Computed values

alpha-cristobalite SiO2(101) with 4.9 surface hydroxyls per nm² present as single silanols, reaction Mo(PhEt)2 → Mo(PhEt)* + PhEt (Mo(PhEt)2 = bis(ethylbenzene)molybdenum), 1.63 nm² supercell, gas pressure 10 Pa / transition-state theory on ωB97M-V//r2SCAN+rVV10 (remark: r2SCAN+rVV10 missed its lab check on sticking probabilities; a lower path may exist; the products lie above the transition state) / log k (base 10, k in s⁻¹) for the surface reaction from the adsorbed state at 250 °C -12.6
clean ruthenium (0001) surface, reaction AlEt3 → AlEt2* + Et* (AlEt3 = triethylaluminium) at a full inhibitor layer of butanethiol (bound by BuSH → C4H9S* + ½ H2; 5.7 per nm²), 1.57 nm² supercell, gas pressure 10 Pa / transition-state theory on rev-vdW-DF2//r2SCAN+rVV10 (remark: not checked against measurements; from a constrained structure, not a true saddle; the inhibitors move aside, over an unknown barrier; with estimated vibrations) / log k (base 10, k in s⁻¹) for the surface reaction from the adsorbed state at 250 °C -25.3
clean copper (111) surface, reaction HfCl4 → HfCl3* + Cl* at a full inhibitor layer of isopropanol (bound by iPrOH → C3H7O* + ½ H2; 3.4 per nm²), 1.48 nm² supercell, gas pressure 10 Pa / transition-state theory on rev-vdW-DF2//r2SCAN+rVV10 (remark: not checked against measurements; from a constrained structure, not a true saddle; includes a rearrangement of the surface; the inhibitors move aside, over an unknown barrier; the top may be a constrained point on the way into the layer; with estimated vibrations) / log k (base 10, k in s⁻¹) for the surface reaction from the adsorbed state at 250 °C 9.3
OH-terminated amorphous HfO2 (6.7 OH nm⁻²), reaction O-H* + HfCpCl3 → O-Hf(C5H5)Cl2* + HCl (HfCpCl3 = trichloro(cyclopentadienyl)hafnium) at a full inhibitor layer of acetylacetone (enol) (bound by Hacac + OH* → C5H7O2* + H2O; 3.3 per nm²), 1.19 nm² supercell, gas pressure 10 Pa / transition-state theory on optB88-vdW//r2SCAN+rVV10 (remark: not checked against measurements; a surface atom is drawn up, over an unknown barrier; an unconfirmed saddle; one patch of a glass that a learned potential made; with estimated vibrations) / log k (base 10, k in s⁻¹) for the surface reaction from the adsorbed state at 250 °C -6.6